* H-terminated Si(001)-(2×1) stepped surface whose SB step edges are rebonded, reaction PH3(g) + H* → PH2* + H2(g) (exchange with a surface group; the two bonds swap partners) at a surface Si atom that is rebonded to a step, 4.73 nm² simulation cell: transition-state theory on RPBE//r²SCAN+rVV10 (remark: not checked against measurements) log10 of the rate of crossing the barrier in s⁻¹ (from the gas at 1 Torr, per free site, 400 °C) -14.0, log10 of the rate of crossing the barrier in s⁻¹ (from the gas at 1 Torr, per free site, 600 °C) -10.0, log10 of the rate of crossing the barrier in s⁻¹ (from the gas at 1 Torr, per free site, 800 °C) -7.5, log10 of the rate of crossing the barrier in s⁻¹ (from the gas at 1 Torr, per free site, 1000 °C) -5.7
* GaAs(001)-β2(2×4), clean, reaction SiH4(g) → SiH3* + H* (dissociative adsorption) at the two atoms of one dimer (bare As and bare As), one of the top dimers, in-plane cell area 2.55 nm²: transition-state theory on ωB97M-V//r²SCAN+rVV10 (remark: r2SCAN+rVV10 missed its lab check on barriers; a lower path may exist) log10 of the rate of crossing the barrier in s⁻¹ (from the gas at 1 Torr, per free site, 400 °C) -12.6, log10 of the rate of crossing the barrier in s⁻¹ (from the gas at 1 Torr, per free site, 550 °C) -9.6, log10 of the rate of crossing the barrier in s⁻¹ (from the gas at 1 Torr, per free site, 700 °C) -7.6, log10 of the rate constant of crossing the barrier in s⁻¹ (from the adsorbed state, 400 °C) -6.2, log10 of the rate constant of crossing the barrier in s⁻¹ (from the adsorbed state, 550 °C) -2.8, log10 of the rate constant of crossing the barrier in s⁻¹ (from the adsorbed state, 700 °C) -0.5
* α-cristobalite SiO2(101) with 4.9 Q3 silanols (single Si-OH) per nm², reaction O-Si(nPr)(OMe)2* + H → O-Si(nPr)(OMe)* + MeOH (ligand's removal by a hydrogen atom; following O-H* + Si(nPr)(OMe)3 → O-Si(nPr)(OMe)2* + MeOH; the grafted Si is bonded to one O of the surface), 1.63 nm² simulation cell: transition-state theory on RPBE//r²SCAN+rVV10 (remark: not checked against measurements) log10 of the rate of crossing the barrier in s⁻¹ (from the gas at 1 Torr, per free site, 100 °C) -10.0, log10 of the rate of crossing the barrier in s⁻¹ (from the gas at 1 Torr, per free site, 200 °C) -6.8, log10 of the rate of crossing the barrier in s⁻¹ (from the gas at 1 Torr, per free site, 300 °C) -4.7, log10 of the rate of crossing the barrier in s⁻¹ (from the gas at 1 Torr, per free site, 400 °C) -3.3
* otherwise hydrogen-terminated Ge(001) 2x1 surface, reaction Si2H6(g) → SiH3* + SiH3* (dissociative adsorption; SiH3 goes to the Ge atom and SiH3 to the Sn atom) at the two atoms of one dimer (bare Ge and bare Sn), 2.56 nm² simulation cell: transition-state theory on HSE06-D3(BJ)//r²SCAN+rVV10 (remark: r2SCAN+rVV10 missed its lab check on barriers) log10 of the rate of crossing the barrier in s⁻¹ (from the gas at 1 Torr, per free site, 300 °C) 3.3, log10 of the rate of crossing the barrier in s⁻¹ (from the gas at 1 Torr, per free site, 400 °C) 3.1, log10 of the rate of crossing the barrier in s⁻¹ (from the gas at 1 Torr, per free site, 500 °C) 2.9, log10 of the rate constant of crossing the barrier in s⁻¹ (from the adsorbed state, 300 °C) 8.9, log10 of the rate constant of crossing the barrier in s⁻¹ (from the adsorbed state, 400 °C) 9.3, log10 of the rate constant of crossing the barrier in s⁻¹ (from the adsorbed state, 500 °C) 9.6
* H-saturated Si(001)-(2×1) surface, reaction GeH3SiH3(g) + H* → SiH3* + GeH4(g) (exchange with a surface group; the two bonds swap partners) at a surface Ge atom next to Ge, computational cell spanning 2.36 nm^2: transition-state theory on HSE06-D3(BJ)//r²SCAN+rVV10 with a CCSD(T) cluster correction (remark: not checked against measurements) log10 of the rate of crossing the barrier in s⁻¹ (from the gas at 1 Torr, per free site, 400 °C) -13.3, log10 of the rate of crossing the barrier in s⁻¹ (from the gas at 1 Torr, per free site, 600 °C) -9.6, log10 of the rate of crossing the barrier in s⁻¹ (from the gas at 1 Torr, per free site, 800 °C) -7.2, log10 of the rate of crossing the barrier in s⁻¹ (from the gas at 1 Torr, per free site, 1000 °C) -5.5, log10 of the rate constant of crossing the barrier in s⁻¹ (from the adsorbed state, 400 °C) -5.5, log10 of the rate constant of crossing the barrier in s⁻¹ (from the adsorbed state, 600 °C) -1.2
* Cl-covered Si(001)-2×1, with one C atom just under the site, reaction H2(g) + Cl* → H* + HCl(g) (exchange with a surface group; the two bonds swap partners) at a surface Si atom, 2.36 nm² cell: transition-state theory on rev-vdW-DF2//r²SCAN+rVV10 (remark: not checked against measurements) log10 of the rate of crossing the barrier in s⁻¹ (from the gas at 1 Torr, per free site, 400 °C) -10.0, log10 of the rate of crossing the barrier in s⁻¹ (from the gas at 1 Torr, per free site, 600 °C) -6.8, log10 of the rate of crossing the barrier in s⁻¹ (from the gas at 1 Torr, per free site, 800 °C) -4.7, log10 of the rate of crossing the barrier in s⁻¹ (from the gas at 1 Torr, per free site, 1000 °C) -3.3
* otherwise H-covered Ge(001)-2×1, reaction SiH3CH3(g) → SiH2CH3* + H* (dissociative adsorption) at the two atoms of one dimer (bare Ge and bare Ge), 2.56 nm² cell: transition-state theory on rev-vdW-DF2//r²SCAN+rVV10 (remark: r2SCAN+rVV10 missed its lab check on barriers) log10 of the rate of crossing the barrier in s⁻¹ (from the gas at 1 Torr, per free site, 300 °C) -1.3, log10 of the rate of crossing the barrier in s⁻¹ (from the gas at 1 Torr, per free site, 400 °C) -0.8, log10 of the rate of crossing the barrier in s⁻¹ (from the gas at 1 Torr, per free site, 500 °C) -0.4, log10 of the rate constant of crossing the barrier in s⁻¹ (from the adsorbed state, 300 °C) 6.0, log10 of the rate constant of crossing the barrier in s⁻¹ (from the adsorbed state, 400 °C) 7.0, log10 of the rate constant of crossing the barrier in s⁻¹ (from the adsorbed state, 500 °C) 7.7
* otherwise hydrogen-covered Si0.75Ge0.25(001)-(2×1) surface, epitaxially strained to the Si lattice parameter (−1.0%), reaction Si2H6(g) → SiH3* + SiH3* (dissociative adsorption; SiH3 goes to the Si atom and SiH3 to the Ge atom) at the two atoms of one dimer (bare Si and bare Ge), 2.36 nm² simulation cell: transition-state theory on RPBE//r²SCAN+rVV10 (remark: r2SCAN+rVV10 missed its lab check on barriers; one random arrangement of the alloy) log10 of the rate of crossing the barrier in s⁻¹ (from the gas at 1 Torr, per free site, 400 °C) -5.0, log10 of the rate of crossing the barrier in s⁻¹ (from the gas at 1 Torr, per free site, 600 °C) -3.3, log10 of the rate of crossing the barrier in s⁻¹ (from the gas at 1 Torr, per free site, 800 °C) -2.2, log10 of the rate of crossing the barrier in s⁻¹ (from the gas at 1 Torr, per free site, 1000 °C) -1.5
* a-Si3N4 surface at coverages of 4.3 nm⁻² for NH2 and 4.3 nm⁻² for NH, etch step (*N)2SiF2 + HF(g) → (*N)SiF3 + *NH (HF breaking the Si-N back bond, with a neighbouring group of the surface as the proton's relay; once the site has reacted with 1 HF), site: Si, initial bonds: F 1.59 Å, F 1.61 Å, N 1.73 Å, N 1.75 Å, bond broken: 1.73 Å, cell area: 1.16 nm²: transition-state theory on HSE06-D3(BJ)//r²SCAN+rVV10 (remark: r2SCAN+rVV10 missed its lab check on barriers; its edge-sharing tetrahedra may be unusually reactive; one patch of a glass that a learned potential made; one site of one small amorphous model; the surface is metastable, as it has a lower form) log10 of the rate of crossing the barrier in s⁻¹ (from the gas at 1 Torr, per free site, 25 °C) -21.5, log10 of the rate of crossing the barrier in s⁻¹ (from the gas at 1 Torr, per free site, 250 °C) -11.4, log10 of the rate of crossing the barrier in s⁻¹ (from the gas at 1 Torr, per free site, 600 °C) -6.1, log10 of the rate constant of crossing the barrier in s⁻¹ (from the adsorbed state, 25 °C) -21.0, log10 of the rate constant of crossing the barrier in s⁻¹ (from the adsorbed state, 250 °C) -6.9, log10 of the rate constant of crossing the barrier in s⁻¹ (from the adsorbed state, 600 °C) 0.6
* amorphous Al2O3 surface with an F coverage of 7.2 nm⁻², ligand transfer F* + SiHCl(CH3)2 → Cl* + SiHF(CH3)2, which hands Cl to a top Al atom (originally bonded to 2 O and 2 F), in-plane supercell area: 1.11 nm2: transition-state theory on r²SCAN+rVV10 (remark: this method missed its lab check on barriers; one patch of a glass that a learned potential made; the barrier may be largely the molecule's release from another site; the surface is metastable, as it has a lower form) log10 of the rate of crossing the barrier in s⁻¹ (from the gas at 1 Torr, per free site, 150 °C) -1.4, log10 of the rate of crossing the barrier in s⁻¹ (from the gas at 1 Torr, per free site, 250 °C) -1.1, log10 of the rate of crossing the barrier in s⁻¹ (from the gas at 1 Torr, per free site, 350 °C) -0.9, log10 of the rate constant of crossing the barrier in s⁻¹ (from the adsorbed state, 150 °C) 1.5, log10 of the rate constant of crossing the barrier in s⁻¹ (from the adsorbed state, 250 °C) 3.6, log10 of the rate constant of crossing the barrier in s⁻¹ (from the adsorbed state, 350 °C) 5.0
* clean 2×1 surface of pseudomorphic Si0.25Ge0.75(001) with the Si in-plane lattice parameter (in-plane strain −3.0%), reaction SiH2Cl2(g) → SiHCl2* + H* (dissociative adsorption) at the two atoms of one dimer (bare Si and bare Si), 2.36 nm² simulation cell: transition-state theory on rev-vdW-DF2//r²SCAN+rVV10 (remark: r2SCAN+rVV10 missed its lab check on barriers; one random arrangement of the alloy) log10 of the rate of crossing the barrier in s⁻¹ (from the gas at 1 Torr, per free site, 300 °C) 1.3, log10 of the rate of crossing the barrier in s⁻¹ (from the gas at 1 Torr, per free site, 400 °C) 1.3, log10 of the rate of crossing the barrier in s⁻¹ (from the gas at 1 Torr, per free site, 500 °C) 1.3, log10 of the rate constant of crossing the barrier in s⁻¹ (from the adsorbed state, 300 °C) 9.9, log10 of the rate constant of crossing the barrier in s⁻¹ (from the adsorbed state, 400 °C) 10.2, log10 of the rate constant of crossing the barrier in s⁻¹ (from the adsorbed state, 500 °C) 10.4
* clean anatase TiO2(101) surface, etch step Br2(g) → Br (on 1 O) + Br (on 1 Ti) (Br2 breaking its Br-Br bond), lateral cell size: 1.16 nm²: transition-state theory on HSE06-D3(BJ)//r²SCAN+rVV10 (remark: not checked against measurements; a lower path may exist) log10 of the rate of crossing the barrier in s⁻¹ (from the gas at 1 Torr, per free site, 25 °C) -8.1, log10 of the rate of crossing the barrier in s⁻¹ (from the gas at 1 Torr, per free site, 250 °C) -3.7, log10 of the rate of crossing the barrier in s⁻¹ (from the gas at 1 Torr, per free site, 600 °C) -1.2, log10 of the rate constant of crossing the barrier in s⁻¹ (from the adsorbed state, 25 °C) -7.5, log10 of the rate constant of crossing the barrier in s⁻¹ (from the adsorbed state, 250 °C) 1.0, log10 of the rate constant of crossing the barrier in s⁻¹ (from the adsorbed state, 600 °C) 5.6